Simulation summary

At the HISS level, a palladium atom occupying an indium lattice site in InP (indium monophosphide) (M_tot = 3 μ_B at q = 0, M_tot = 2 μ_B at q = -1) (remark: the spin is unsure) shows a generalized coordinate change ΔQ, charge states 0/-1 of 2.62 amu^½ Å and a peak atomic displacement for the 0/-1 charge-state pair of 0.12 Å. At the DD-r2SCAN level, a vacancy–hydrogen defect pair (V_N–H_i) in β-trisilicon tetranitride (P63/m) (N site with Si coordination number 3 and average bond distance 1.74 Å, supercell moment 0 μB for charge -2, 1 μB for charge -3) shows a generalized coordinate change ΔQ, charge states -2/-3 of 1.82 amu^½ Å and a peak atomic displacement for the -2/-3 charge-state pair of 0.17 Å. At the HSE06 level, a molybdenum atom occupying a gallium lattice site in GaP (gallium monophosphide) (M_tot = 1 μ_B at q = 0, M_tot = 0 μ_B at q = -1) shows a generalized coordinate change ΔQ, charge states 0/-1 of 0.95 amu^½ Å and a peak atomic displacement for the 0/-1 charge-state pair of 0.03 Å. According to HSE06, an arsenic–fluorine defect pair (As_N–F_N) in GaN (gallium mononitride) (total magnetization (μB): 0 for q = +2, 1 for q = +1, metastable minimum for q = +2) (remark: one charge is never the lowest (negative U)) has a generalized coordinate change ΔQ, charge states +2/+1 of 4.42 amu^½ Å and a peak atomic displacement for the +2/+1 charge-state pair of 0.59 Å. At the r2SCAN level, boron in an interstitial position in α-quartz silicon(IV) oxide (total magnetization (μB): 0 for q = +1, 1 for q = 0, metastable minimum for q = +1) (remark: one charge is never the lowest (negative U)) shows a generalized coordinate change ΔQ, charge states +1/0 of 4.42 amu^½ Å and a peak atomic displacement for the +1/0 charge-state pair of 0.52 Å. At the DD-r2SCAN level, a silicon atom occupying a hafnium lattice site in o-hafnium dioxide (Pca21) (total magnetization (μB): 0 for q = 0, 1 for q = -1, metastable minimum for q = 0) shows a generalized coordinate change ΔQ, charge states 0/-1 of 5.36 amu^½ Å and a peak atomic displacement for the 0/-1 charge-state pair of 0.48 Å. At the HSE06 level, a calcium–vacancy defect pair (Ca_Al–V_N) in AlN (aluminium nitride) (M_tot = 1 μ_B at q = +1, M_tot = 0 μ_B at q = 0) shows a generalized coordinate change ΔQ, charge states +1/0 of 3.42 amu^½ Å and a peak atomic displacement for the +1/0 charge-state pair of 0.52 Å. At the DD-r2SCAN level, Ga on Si's site next to interstitial H in zinc-blende SiGe (F-43m) (an ordered alloy, net spin 1 μB at charge -1 and 0 μB at charge -2, in a metastable form at charge -1) (remark: one charge is never the lowest (negative U); the pair isn't bound at some charges; depends on the cell's size) shows a generalized coordinate change ΔQ, charge states -1/-2 of 1.60 amu^½ Å and a peak atomic displacement for the -1/-2 charge-state pair of 0.14 Å.